[PET-OMat-S+D3(BJ) (machine-learned potential)] WAlSe4 (tungsten aluminum selenide) in C2/m, monoclinic: VRH shear modulus G = 36.41 GPa, Young's modulus (Voigt–Reuss–Hill average) = 92.33 GPa, νH = 0.268, polycrystalline longitudinal sound velocity = 4.034 km s⁻¹, transverse acoustic velocity vT in polycrystalline form = 2.271 km s⁻¹, Debye temperature (elastic) = 274.2 K
[HSE] CdCoOS(100) in P4/nmm, tetragonal, d_slab = 11.2 Å (remark: doubtful: the run may have ended in a false, metastable or unconverged electronic or spin state): near-Fermi-level density of states (DOS, window half-width ≈ 0.2 eV) = 0.160 states/eV per atom, spin polarisation near the Fermi level = -4.01 %
[r2SCAN+SOC] ordered Hf0.5Zr0.5Zn2(100) in Immm, orthorhombic, d_slab = 8.5 Å: computed band gap = 0.00 eV
[SevenNet-l3i5 (machine-learned potential)] WIr3Co2 intermetallic in C2/m, monoclinic: mean atomic volume = 13.6 A^3/atom
[r2SCAN+rVV10] MgLa2Ni3Sb4 (magnesium lanthanum nickel antimonide) in P-4m2, tetragonal: near-Fermi-level density of states (DOS, window half-width ≈ 0.4 eV) = 0.346 states/eV per atom
[r²SCAN] RuPtZnAl intermetallic in F-43m, cubic, (110)-oriented surface, d_slab = 8.5 Å: ⟨dNN⟩ = 2.565 angstrom, extent of the slab's atomic coordinates along the surface normal = 6.708 angstrom, minimum interatomic distance = 2.531 angstrom
[GGA-PBEsol] NbCuAl in I4mm, (110) surface, 16.2 Å film: computed band gap = 0.00 eV
[HSE] CuPS3 in P4_2/mnm, tetragonal, tellurium replacing sulfur (TeS) (2-fold site), 1/24 substitution: ΔE_sub = 0.78 eV
[MS-B86bl] TaWSSe3 in P3m1, trigonal: near-Fermi-level density of states (DOS, window half-width ≈ 0.4 eV) = 0.350 states/eV per atom
[r2SCANh] ordered RbPt2Se0.5S2.5 in Cm, monoclinic: computed band gap = 2.00 eV
[r²SCAN] NiAgZn4 intermetallic in C2/m, monoclinic, (100)-oriented surface, d_slab = 17.2 Å: electron work function = 3.78 eV
[HSE] CoCrAs2 (cobalt chromium arsenide) in Pmn2_1, orthorhombic, (100)-oriented surface, d_slab = 10.4 Å: net spin moment = 0.98 Bohr magnetons per atom
[GGA-PBEsol] NaNb3O8 (sodium niobium oxide) in Ibam, orthorhombic, tungsten replacing niobium (WNb) (8-fold site), 1/6 substitution: ΔE_sub = 2.56 eV
[r²SCAN] Mn5Ge in Cmmm, (100) surface, 7.4 Å film (remark: doubtful): near-Fermi-level density of states (DOS, window half-width ≈ 0.2 eV) = 0.869 states/eV per atom, spin polarisation near the Fermi level = -18.96 %, maximum atom-resolved spin moment = 3.560 μ_B
[r²SCAN] Hf3Ti7Ga3Sb3 in P-62m, neutral Ga-on-Sb antisite, 32-atom cell: near-Fermi-level density of states (DOS, window half-width ≈ 0.4 eV) = 0.679 states/eV per atom
[r²SCAN] Sc3GaAl2P6 (scandium gallium aluminum phosphide) in C222, orthorhombic (remark: doubtful: the gap is so narrow that the bands may be inverted): conduction-band effective mass = 0.63 m_e
[GGA-PBEsol] Ta2Nb5 intermetallic in R-3m, rhombohedral, (0001)-oriented surface, d_slab = 13.3 Å: electron work function = 3.94 eV
[N12-SX] Hg2Zn3Se3Te2 in Cm, (010) surface, 8.5 Å film: computed direct band gap = 1.982 eV
[SevenNet-l3i5 (machine-learned potential)] Ca3Y intermetallic in P4/nmm, tetragonal, (110)-oriented surface, d_slab = 8.0 Å: surface formation energy = 0.33 J/m²
[r²SCAN] Nb2IrSi2 (niobium iridium silicide) in C2/m, monoclinic: lattice parameter a = 10.04 angstrom, b-axis length = 3.792 angstrom, lattice constant c = 9.167 angstrom
[MACE-MPA-0 (machine-learned potential)] ordered Hf0.5Zr0.5IrW in Imm2, orthorhombic: bulk modulus = 253 GPa
[SG4] La2YSb2 (lanthanum yttrium antimonide) in P4/mbm, tetragonal, gallium replacing antimony (GaSb), 1/16 substitution: near-Fermi-level density of states (DOS, window half-width ≈ 0.4 eV) = 0.896 states/eV per atom
[HSE06+D3(BJ)] ZrSnS2Se2 in P-1, triclinic, bismuth replacing tin (BiSn), 1/4 substitution: computed HOMO-LUMO energy gap ΔEHL = 0.000 eV
[vdW-DF2] NiRe2O8 (nickel rhenium oxide) in P-3m1, trigonal: net spin moment = 0.18 Bohr magnetons per atom
[GGA-PBEsol] Cs2SnSb2 (cesium tin antimonide) in C2/c, monoclinic, bismuth replacing antimony (BiSb), 1/12 substitution: ΔE_sub = 0.16 eV
[DFT-LDA] RbKAgP (rubidium potassium silver phosphide) in Amm2, orthorhombic, neutral silver on the rubidium site (AgRb), 32-atom cell, chemical potentials of the pure elements (remark: doubtful: it includes the strain energy of another functional's geometry): E_form = 1.52 eV
[HSE] ordered In0.875Al0.125P0.125Sb0.875 in Pm, monoclinic: formation energy = 0.01 eV/atom
[SOGGA] Nb2NiAl3 intermetallic in P6_3/mmc, hexagonal (remark: doubtful: it includes the strain energy of another functional's geometry): formation energy = -0.52 eV/atom
[DFT-LDA] MgCdZnSe3 (magnesium cadmium zinc selenide) in P3m1, trigonal (remark: doubtful: it includes the strain energy of another functional's geometry): formation energy = -0.78 eV/atom
[GGA-PBEsol] RhPdCu6 intermetallic in P4/mmm, tetragonal, neutral copper vacancy (VCu) (next to 8 Cu and 4 Pd), 32-atom cell, chemical potentials of the pure elements: E_form = 1.32 eV
[rVV10] V3Cr2Al2 intermetallic in R-3m, rhombohedral, neutral aluminum on the chromium site (Al_Cr), 28-atom cell, chemical potentials of the pure elements (remark: doubtful: it includes the strain energy of another functional's geometry): E_form = -0.18 eV
[HLE17] BeZnTe2 (beryllium zinc telluride) in P3m1, trigonal, (11-20)-oriented surface, d_slab = 8.2 Å: ionization potential (IP) = 6.75 eV